Computed values

r2SCAN gives Y4SiSe3 [I4/mmm] a formation energy per atom of -1.8 eV per atom.